Compound & Symmetry & System & Functional & Remark & Result & experimental value \\
\hline
trigonal Se & P3121, No. 152 & sheared by +4.5% between the [11-20] and [0001] axes & HSE06+D3 & - & optical absorption threshold at 10 per micron 2.640 eV; reflectivity R(λ = 589 nm) 24.45 %; real refractive index (589 nm) 2.957; optical constant k at λ = 589 nm 0.002; real refractive index (193 nm) 1.897; optical constant k at λ = 193 nm 0.964 & unstrained Se (trigonal, P3121): refractive index 3 (single crystal, at 589 nm, in the basal plane) \\
SrO & P63/mmc & +2% biaxial strain in the (11-20) plane, other dimensions held & SCAN & - & optical absorption threshold at 10 per micron 4.123 eV; reflectivity R(λ = 589 nm) 10.81 %; real refractive index (589 nm) 1.980; optical constant k at λ = 589 nm 0.000; real refractive index (193 nm) 1.684; optical constant k at λ = 193 nm 0.725 & unstrained SrO (Fm-3m): refractive index 1.871 (at 589 nm) \\
ZnSeO4 & I41/a, No. 88 & - & rev-vdW-DF2 & - & optical absorption threshold at 10 per micron 3.499 eV; reflectivity R(λ = 589 nm) 13.87 %; real refractive index (589 nm) 2.187; optical constant k at λ = 589 nm 0.000; real refractive index (193 nm) 2.123; optical constant k at λ = 193 nm 0.537 & - \\
cubic perovskite CdRbF3 & - & - & GGA-PBEsol & - & optical absorption threshold at 10 per micron 5.172 eV; reflectivity R(λ = 589 nm) 5.243 %; real refractive index (589 nm) 1.594; optical constant k at λ = 589 nm 0.000; real refractive index (193 nm) 1.769; optical constant k at λ = 193 nm 0.511 & - \\
SnMnNa2Te4 & P-4, No. 81 & - & HSE & doubtful: the result may have an error that comes from the set-up or the analysis & optical absorption threshold at 10 per micron 1.616 eV & - \\
TiCaP2O8 & C2/m, No. 12 & (100) in-plane biaxial strain of +2.4% & CAM-B3LYP & - & optical absorption threshold at 10 per micron 7.698 eV; reflectivity R(λ = 589 nm) 5.899 %; real refractive index (589 nm) 1.642; optical constant k at λ = 589 nm 0.000; real refractive index (193 nm) 1.839; optical constant k at λ = 193 nm 0.000 & - \\
ZnAg2SiS2Te2 & C2, No. 5 & - & HSE & - & optical absorption threshold at 10 per micron 2.851 eV; reflectivity R(λ = 589 nm) 24.83 %; real refractive index (589 nm) 2.983; optical constant k at λ = 589 nm 0.095; real refractive index (193 nm) 2.215; optical constant k at λ = 193 nm 1.906 & - \\
BeHg3S4 & P-43m & at 2 GPa & DSH & - & optical absorption threshold at 10 per micron 2.822 eV; reflectivity R(λ = 589 nm) 23.89 %; real refractive index (589 nm) 2.893; optical constant k at λ = 589 nm 0.222; real refractive index (193 nm) 2.671; optical constant k at λ = 193 nm 1.050 & - \\
HgCd3Se2Te2 & Amm2, No. 38 & - & mBJ & - & optical absorption threshold at 10 per micron 2.349 eV; reflectivity R(λ = 589 nm) 23.52 %; real refractive index (589 nm) 2.845; optical constant k at λ = 589 nm 0.312; real refractive index (193 nm) 1.943; optical constant k at λ = 193 nm 1.638 & - \\
Cu2SrSiS4 & I-42m, No. 121 & - & evGW@r2SCAN & - & optical absorption threshold at 10 per micron 3.642 eV; reflectivity R(λ = 589 nm) 19.00 %; real refractive index (589 nm) 2.545; optical constant k at λ = 589 nm 0.000; real refractive index (193 nm) 2.591; optical constant k at λ = 193 nm 1.031 & - \\
HfTi2SiO8 & Pmmn & - & GGA-PBEsol & - & optical absorption threshold at 10 per micron 2.830 eV; reflectivity R(λ = 589 nm) 21.13 %; real refractive index (589 nm) 2.702; optical constant k at λ = 589 nm 0.005; real refractive index (193 nm) 2.242; optical constant k at λ = 193 nm 1.212 & - \\
AgBaPO4 & I-4, No. 82 & - & OFR2 & - & optical absorption threshold at 10 per micron 5.460 eV; reflectivity R(λ = 589 nm) 7.983 %; real refractive index (589 nm) 1.788; optical constant k at λ = 589 nm 0.000; real refractive index (193 nm) 2.081; optical constant k at λ = 193 nm 0.707 & - \\
coesite (SiO2) & C2/c & +1% biaxial strain in the (100) plane & GW (G₀W₀@r2SCAN) & - & optical absorption threshold at 10 per micron 10.58 eV; reflectivity R(λ = 589 nm) 4.051 %; real refractive index (589 nm) 1.504; optical constant k at λ = 589 nm 0.000; real refractive index (193 nm) 1.575; optical constant k at λ = 193 nm 0.000 & unstrained SiO2 (coesite, monoclinic, C2/c): refractive index 1.599 (at 589 nm) \\
H8TiN2F6 & P-3m1, No. 164 & at p = 2 GPa & rev-vdW-DF2 & - & optical absorption threshold at 10 per micron 4.963 eV; reflectivity R(λ = 589 nm) 6.544 %; real refractive index (589 nm) 1.688; optical constant k at λ = 589 nm 0.000; real refractive index (193 nm) 1.317; optical constant k at λ = 193 nm 0.399 & - \\
RhAuO2 & R-3m, No. 166 & - & SCAN0 & - & optical absorption threshold at 10 per micron 3.468 eV; reflectivity R(λ = 589 nm) 25.85 %; real refractive index (589 nm) 3.068; optical constant k at λ = 589 nm 0.000; real refractive index (193 nm) 2.360; optical constant k at λ = 193 nm 2.269 & - \\
ordered CdS0.8Se0.2 & I4/m, No. 87 & ε_[001] = -2%, uniaxial & HSE03 & - & optical absorption threshold at 10 per micron 3.042 eV; reflectivity R(λ = 589 nm) 25.66 %; real refractive index (589 nm) 3.053; optical constant k at λ = 589 nm 0.005; real refractive index (193 nm) 1.628; optical constant k at λ = 193 nm 1.997 & - \\
GeAsS3 & C2/m & - & evGW0@r2SCAN & - & optical absorption threshold at 10 per micron 2.933 eV; reflectivity R(λ = 589 nm) 28.00 %; real refractive index (589 nm) 3.248; real refractive index (193 nm) 1.829; optical constant k at λ = 193 nm 1.995 & GeAsS3 (amorphous): refractive index 2.3 (film, at 632.8 nm, after halogen lamp exposure) \\
InMg2SbO6 & R3, No. 146 & ε_[0001] = -1%, uniaxial & GGA-PBEsol & - & optical absorption threshold at 10 per micron 3.463 eV; reflectivity R(λ = 589 nm) 13.36 %; real refractive index (589 nm) 2.152; optical constant k at λ = 589 nm 0.000; real refractive index (193 nm) 2.015; optical constant k at λ = 193 nm 0.707 & - \\
TiSrO3 & Imma, No. 74 & - & B3PW91 & - & optical absorption threshold at 10 per micron 4.250 eV; reflectivity R(λ = 589 nm) 15.06 %; real refractive index (589 nm) 2.268; optical constant k at λ = 589 nm 0.000; real refractive index (193 nm) 1.957; optical constant k at λ = 193 nm 1.593 & TiSrO3 (cubic, Pm-3m): refractive index 2.38 (at 656.3 nm) \\
Al2B6N5P3 & P3m1 & - & TM & - & optical absorption threshold at 10 per micron 3.405 eV; reflectivity R(λ = 589 nm) 23.25 %; real refractive index (589 nm) 2.862; optical constant k at λ = 589 nm 0.032; real refractive index (193 nm) 3.046; optical constant k at λ = 193 nm 1.520 & - \\
FeSr2AsO6 & I4/m, No. 87 & ferromagnetic & evGW@r2SCAN & - & optical absorption threshold at 10 per micron 5.418 eV; reflectivity R(λ = 589 nm) 12.29 %; real refractive index (589 nm) 2.079; optical constant k at λ = 589 nm 0.000; real refractive index (193 nm) 2.550; optical constant k at λ = 193 nm 1.246 & - \\
PbK2Br6 & I4/m, No. 87 & - & HSEsol & - & optical absorption threshold at 10 per micron 2.150 eV; reflectivity R(λ = 589 nm) 19.46 %; real refractive index (589 nm) 2.502; optical constant k at λ = 589 nm 0.403; real refractive index (193 nm) 2.278; optical constant k at λ = 193 nm 0.065 & - \\
HfIn2MgN4 & P2/m, No. 10 & - & sX-LDA & - & optical absorption threshold at 10 per micron 3.409 eV; reflectivity R(λ = 589 nm) 22.96 %; real refractive index (589 nm) 2.840; optical constant k at λ = 589 nm 0.000; real refractive index (193 nm) 2.277; optical constant k at λ = 193 nm 1.717 & - \\
Tl3TeO3F3 & R3 & - & revPBE0 & - & optical absorption threshold at 10 per micron 4.824 eV; reflectivity R(λ = 589 nm) 9.679 %; real refractive index (589 nm) 1.903; optical constant k at λ = 589 nm 0.000; real refractive index (193 nm) 2.275; optical constant k at λ = 193 nm 0.485 & - \\
CaBeO2 & I-42d, No. 122 & (001) in-plane biaxial strain of +1% & revTPSS & - & optical absorption threshold at 10 per micron 5.686 eV; reflectivity R(λ = 589 nm) 10.49 %; real refractive index (589 nm) 1.958; optical constant k at λ = 589 nm 0.000; real refractive index (193 nm) 2.546; optical constant k at λ = 193 nm 0.681 & - \\
ZnPb3S4 & P-43m, No. 215 & - & r²SCAN & - & optical absorption threshold at 10 per micron 2.009 eV; reflectivity R(λ = 589 nm) 29.18 %; real refractive index (589 nm) 3.237; optical constant k at λ = 589 nm 0.575; real refractive index (193 nm) 1.218; optical constant k at λ = 193 nm 1.786 & - \\
alpha-TeO2 & P41212, No. 92 & (001) in-plane biaxial strain of +2% & HSE & - & optical absorption threshold at 10 per micron 4.590 eV; reflectivity R(λ = 589 nm) 13.11 %; real refractive index (589 nm) 2.135; optical constant k at λ = 589 nm 0.000; real refractive index (193 nm) 1.919; optical constant k at λ = 193 nm 1.249 & unstrained TeO2 (P41212): refractive index 2.35 \\
Ti2SiGeO8 & I-4m2, No. 119 & - & ωB97X & - & optical absorption threshold at 10 per micron 9.824 eV; reflectivity R(λ = 589 nm) 8.595 %; real refractive index (589 nm) 1.829; optical constant k at λ = 589 nm 0.000; real refractive index (193 nm) 1.990; optical constant k at λ = 193 nm 0.000 & - \\
VCdZnN3 & Cm, No. 8 & - & HSE & - & optical absorption threshold at 10 per micron 3.052 eV; reflectivity R(λ = 589 nm) 24.39 %; real refractive index (589 nm) 2.952; optical constant k at λ = 589 nm 0.000; real refractive index (193 nm) 2.132; optical constant k at λ = 193 nm 1.873 & - \\
WV2HfO10 & P4, No. 75 & at p = 10 GPa & mBJ & - & optical absorption threshold at 10 per micron 3.755 eV; reflectivity R(λ = 589 nm) 18.38 %; real refractive index (589 nm) 2.500; optical constant k at λ = 589 nm 0.029; real refractive index (193 nm) 1.846; optical constant k at λ = 193 nm 1.084 & - \\
Ta2NiO6 & Cmmm, No. 65 & - & r²SCAN & not the ground state & optical absorption threshold at 10 per micron 3.148 eV; reflectivity R(λ = 589 nm) 18.87 %; real refractive index (589 nm) 2.536; optical constant k at λ = 589 nm 0.023; real refractive index (193 nm) 1.936; optical constant k at λ = 193 nm 1.281 & - \\
C6H12N2S4 & P-1, No. 2 & - & r2SCAN+rVV10 & - & optical absorption threshold at 10 per micron 1.507 eV; reflectivity R(λ = 589 nm) 15.38 %; real refractive index (589 nm) 2.024; optical constant k at λ = 589 nm 0.650; real refractive index (193 nm) 1.844; optical constant k at λ = 193 nm 0.628 & - \\